{"formula": "Ti3Pt", "sg": "Pm-3m", "case": "(111) surface", "xc": "r2SCAN", "work function [eV]": 4.28}
{"formula": "(111) LuRu2 surface", "sg": "#227", "xc": "r2SCAN", "work function [eV]": 2.89}
{"formula": "(111) L21 Ni2NbAl surface", "case": "no spin", "xc": "r2SCAN", "work function [eV]": 4.58}
{"formula": "(110) Cu3Au-type ZrIr3 surface", "xc": "r2SCAN", "work function [eV]": 4.39}
{"formula": "(211) Zr3Tl surface", "sg": "#223", "xc": "r2SCAN", "work function [eV]": 3.71}
{"formula": "YMgPt2", "sg": "Fm-3m", "case": "(110) surface", "xc": "r2SCAN", "work function [eV]": 3.47}
{"formula": "cubic ReO3", "sg": "Pm-3m", "case": "(110) surface", "xc": "PBE", "work function [eV]": 6.41, "lab value": "ReO3 (Pm-3m): work function 6.75 eV (film, polycrystalline)"}
{"formula": "(111) La3Tl surface", "sg": "#221", "xc": "r2SCAN", "work function [eV]": 3.06}
{"formula": "(103) LuPd2Si2 surface", "sg": "#139", "xc": "r2SCAN", "work function [eV]": 4.25}
{"formula": "(110) YPd2Sn surface", "sg": "#225", "xc": "r2SCAN", "work function [eV]": 3.45}
{"formula": "(211) La3Al surface", "sg": "#221", "xc": "r2SCAN", "work function [eV]": 2.84}
{"formula": "(170) WMoB surface", "sg": "#63", "xc": "r2SCAN", "work function [eV]": 4.81}